We ran r²SCAN on a Ga atom (bonded to 4 O; 3.47 Å from the defect) at interstitial H (charge -1; as H on metal; nearest metals Zn at 1.7 Å, Zn at 1.9 Å, In at 2.2 Å, Ga at 2.7 Å and Ga at 3.1 Å) in InGaZnO4 (amorphous, quench rate = 3 K/ps) (remark: such values missed their lab check; a learned potential made the glass; usually not the lowest form at this charge; includes a lasting rearrangement of the glass; the sign means little, as η is near 1) and found that its ⁷¹Ga quadrupole coupling constant (C_Q) is -16.9 MHz and its EFG asymmetry parameter η is 0.97.